First-principles data

Task: estimate the r2SCAN+SOC result for trigonal Zr6RuTe2 (P31m).
Answer: average DOS within approximately ±0.4 eV of the Fermi level 0.734 states/eV per atom

Q: What does DFT-PBEsol give for a neutral titanium-site vacancy (site 1 of 3) in trigonal Ti3CrAl2C2 (P3m1) (32-atom cell)?
A: The average DOS within approximately ±0.4 eV of the Fermi level is 0.549 states/eV per atom, the spin polarisation near the Fermi level is -0.87 % and the maximum site-projected spin moment is 0.468 μ_B.

Q: What does DFT-r2SCAN give for tetragonal La2AgAl7 (P4mm)?
A: The average DOS within approximately ±0.4 eV of the Fermi level is 0.348 states/eV per atom.

Task: estimate the DFT-HSE06 result for rhombohedral Ti5C3P2 (R-3m).
Answer: average DOS within approximately ±0.4 eV of the Fermi level 0.319 states/eV per atom

Q: What does DFT-PBEsol give for aluminum substituting for germanium (next to 4 Ni, 4 Pt and 1 Rh) in tetragonal RhPtNi2Ge2 (P4mm) (12.5% Al)?
A: The average DOS within approximately ±0.4 eV of the Fermi level is 0.564 states/eV per atom.

Task: estimate the HSEsol result for copper substituting for nickel in hexagonal CaNi2Zn3 (P6/mmm) (1 in 12).
Answer: average DOS within approximately ±0.4 eV of the Fermi level 0.362 states/eV per atom

Q: What does DFT-PBEsol give for monoclinic Mg2ScZn9 (C2/m)?
A: The average DOS within approximately ±0.4 eV of the Fermi level is 0.348 states/eV per atom.

Task: estimate the vdW-DF3-opt1 result for Be substituting for Ir in MoIr3 (P63/mmc) (1 in 18).
Answer: average DOS within approximately ±0.4 eV of the Fermi level 0.651 states/eV per atom

Task: estimate the DFT-r2SCAN result for Te substituting for P (next to 3 Cu and 6 Mn) in La2Cu9Mn3P7 (P-6) (1 in 14) (remark: not the ground state).
Answer: average DOS within approximately ±0.4 eV of the Fermi level 0.218 states/eV per atom, spin polarisation near the Fermi level -42.46 %, total magnetic moment per cell 28.68 μ_B and maximum site-projected spin moment 4.151 μ_B

Q: What does DFT-PBEsol give for MnPd4Cu3Ni (Fmm2) (remark: doubtful: the average over energy may be far from the value at the Fermi level itself, and can even change the other way)?
A: The average DOS within approximately ±0.4 eV of the Fermi level is 0.807 states/eV per atom and the spin polarisation near the Fermi level is 0.37 %.

Task: estimate the SCAN+rVV10 result for Fe substituting for Co in MnCo2Ge (Fm-3m) (1 in 16).
Answer: average DOS within approximately ±0.4 eV of the Fermi level 0.382 states/eV per atom, spin polarisation near the Fermi level 71.18 %, total magnetic moment per cell 39.1 μ_B and maximum site-projected spin moment 3.192 μ_B

Q: What does DFT-HSE06 give for a neutral selenium-site vacancy (site 3 of 4) in a sheet of Nb3WSe8 (36-atom cell)?
A: The average DOS within approximately ±0.4 eV of the Fermi level is 0.266 states/eV per atom.